First-principles data

Task: estimate the optB88-vdW//rev-vdW-DF2 result for the reaction CH2CHO* → CH2CH* + O* on Mo(110) (remark: not checked against measurements).
Answer: reaction energy (each species adsorbed separately) -1.63 eV

Task: estimate the rev-vdW-DF2//r²SCAN+rVV10 result for the reaction HfCl4 → HfCl3* + Cl* (dissociative adsorption) on TiN(100) surface, no adsorbates or surface termination groups (periodic surface cell, 1.16 nm²) (remark: not checked against measurements; its electronic state is in doubt).
Answer: reaction energy (from the separated reactants to the product) -1.76 eV